Simulation summary

[r2SCAN+SOC] TaW₃ in #71, +2% biaxial strain in the (001) plane: DOS within ~0.2 eV of E_F = 0.336 states/eV per atom, mean Fermi speed = 7.438 10⁵ m/s, strain energy = 17.90 meV per atom, half-trace of the in-plane stress tensor (compression negative) = 8.388 GPa
[DFT-PBEsol] Ru₂PtNi in #47: DOS within ~0.2 eV of E_F = 1.432 states/eV per atom, mean Fermi speed = 2.984 10⁵ m/s, Hill-averaged shear modulus G_H = 143.9 GPa, polycrystalline Young's modulus (Hill) = 372.0 GPa, ν_H = 0.293, longitudinal sound speed in the polycrystalline material = 5.830 km s⁻¹
[DFT (LDA)] AgCuSn in #187: DOS within ~0.2 eV of E_F = 0.281 states/eV per atom, mean Fermi speed = 9.469 10⁵ m/s
[DFT-PBEsol] RuIn₂ in #123: DOS within ~0.2 eV of E_F = 0.446 states/eV per atom, mean Fermi speed = 7.422 10⁵ m/s, orientationally averaged unscreened plasma frequency = 5.795 eV, basal-plane Drude plasma energy ħω_p = 6.166 eV, Drude plasma frequency for light polarized along c = 4.970 eV, direction-averaged resistivity scaling figure of merit (ρ_0λ) = 11.53 10⁻¹⁶ Ω m²
[HSE12s] B2 cobalt monosilicide, +1% uniaxial strain along [001]: DOS within ~0.2 eV of E_F = 0.118 states/eV per atom, degree of spin polarisation around E_F = 36.00 %, largest on-site spin moment = 1.196 μB, strain energy = 0.434 meV per atom, uniaxial stress (tension positive) = 1.479 GPa
[hybrid DFT (HSE06)] Ta₃W₂Mo in #35: DOS within ~0.2 eV of E_F = 0.628 states/eV per atom
[optPBE-vdW] Zr₃Mo₃C₄ in #5: DOS within ~0.2 eV of E_F = 0.557 states/eV per atom
[AM05] RhNiCuSi in #216: DOS within ~0.2 eV of E_F = 0.531 states/eV per atom, mean Fermi speed = 4.554 10⁵ m/s
[DFT (r2SCAN)] ZrMoGe₂Si₂ in #12: DOS within ~0.2 eV of E_F = 0.303 states/eV per atom, orientationally averaged unscreened plasma frequency = 4.828 eV, direction-averaged resistivity scaling figure of merit (ρ_0λ) = 15.90 10⁻¹⁶ Ω m²
[DFT (r2SCAN)] WPtCd in P4/nmm, +1.5% biaxial strain in the (001) plane: DOS within ~0.2 eV of E_F = 0.479 states/eV per atom, strain energy = 9.139 meV per atom, half-trace of the in-plane stress tensor (compression negative) = 5.272 GPa
[rev-vdW-DF2] Zn₄SnTe₅ in #166: DOS within ~0.2 eV of E_F = 0.292 states/eV per atom
[optB86b-vdW] palladium diantimonide (PdSb₂) in #58: DOS within ~0.2 eV of E_F = 0.394 states/eV per atom